Simulation summary

crystal, case, functional, remark, result
amorphous InGaZnO4 (cooled at 3 K/ps), "In atom (bonded to 6 O; 2.97 Å from the defect) at interstitial H (charge +1; as a hydroxyl; nearest metals Zn at 2.4 Å, Zn at 2.4 Å, In at 2.5 Å, Ga at 2.6 Å and Ga at 2.9 Å)", r2SCAN, "such values missed their lab check, which had only other elements; a learned potential made the glass; includes a lasting rearrangement of the glass", ¹¹⁵In nuclear quadrupole coupling constant (C_Q) -134 MHz; quadrupole asymmetry parameter η 0.69
non-crystalline SiO2 carrying 4.1 OH per nm² of surface, "C atom (in a molecule with no bond to the surface; bonded to 2 H, O and C; one of 4 alike) of intact adsorbed Si(OEt)4, adsorbate coverage of 0.69 per nm²", HSE06 ΔSCF on r2SCAN+rVV10 geometries, "not checked against measurements; one small patch, and a learned potential made the glass; the surface is metastable, as it has a lower form", "core-level C 1s binding-energy shift (relative to C bonded to 2 H, O and C in gaseous Si(OEt)4) 0.22 eV"